Simulation summary

PBEsol predicts that gadolinium oxide chloride (P4/nmm, #129) (+3% uniaxial strain along [001]) has a net magnetization of 2.33 μB per atom. LDA predicts that LiIrF$_{6}$ (R$\bar{3}$m, #166) has a net magnetization of 0.25 μB per atom. PBEsol gives SmNiRuGe2 (I-4m2) (at 1.5 GPa) a net magnetization of 1.16 μB per atom. HSE12 predicts that BaCo$_{2}$Si (P6$_{3}$/mmc, #194) (-3.6% biaxial strain in the (0001) plane, other dimensions held) has a net magnetization of 0.90 μB per atom. r2SCAN predicts that Ti$_{2}$FePd$_{9}$ (P4/mmm, #123) has a net magnetization of 0.38 μB per atom. LDA gives CrPt6Bi (P4/mmm) a net magnetization of 0.42 μB per atom. rev-vdW-DF2 predicts that MoVS$_{4}$ (R3m, #160) has a net magnetization of 0.12 μB per atom. r²SCAN+rVV10 predicts that MgMnCuPt (F-43m) (remark: not the ground state) has a net magnetization of 1.07 μB per atom. PBEsol predicts that PrNiGe (P6$_{3}$/mmc, #194) has a net magnetization of 0.56 μB per atom. HSE06 gives CrAu2 (I4/mmm) (+2.4% uniaxial strain along [001], other dimensions held) a net magnetization of 0.00 μB per atom. PBEsol gives Sm$_{2}$O$_{2}$Se (P$\bar{3}$m1, #164) a net magnetization of 2.00 μB per atom. GAM gives La$_{2}$NiGaO$_{6}$ (C2/m, #12) (spins alternating (010) planes) a net magnetization of 0.00 μB per atom. PBEsol gives Cr$_{4}$Al$_{11}$ (P$\bar{1}$, #2) (at 8 GPa) (remark: doubtful: the cells may differ in a second way, such as a distortion that only some of them made, so their differences needn't come from the stated change) a net magnetization of 0.00 μB per atom. SCAN+rVV10 predicts that TlNiAlF$_{6}$ (P312, #149) has a net magnetization of 0.22 μB per atom. HISS predicts that TaCo$_{4}$Ge$_{5}$ (P4/mmm, #123) has a net magnetization of 0.42 μB per atom. In experiments on unstrained MnSi (P213), the saturation moment per atom is 0.2 μB (magnetization measurement). PBEsol gives B20 MnSi (P213) (+0.5% uniaxial strain along [001]) a net magnetization of 0.46 μB per atom.